Calculated properties

GGA-PBEsol run on YRhAu2 (I4/mmm) finished: formation enthalpy = -0.66 eV per atom
HSE run on HfTi4MoN6 (C2/m), (110) surface, 8.6 Å film (remark: doubtful: it includes the strain energy of another functional's geometry) finished: surface energy per unit area = 2.17 J m⁻²
HSE run on Au1 N1 Sr2(110) slab (P21/m), 8.9 Å thick film finished: EA = 1.82 eV
r²SCAN run on BiSb (R3m) finished: crystal density = 8.003 g/cm^3, average distance from each atom to its closest neighbor = 3.001 angstrom, average distance d_avg from Bi to the 6 nearest atoms = 3.276 angstrom, average distance d_avg from Sb to the 6 nearest atoms = 3.276 angstrom; vs experimental value: BiSb (R-3m): density 8.392 g/cm³ (284.15 K, specific gravity of Bi-Sb alloy)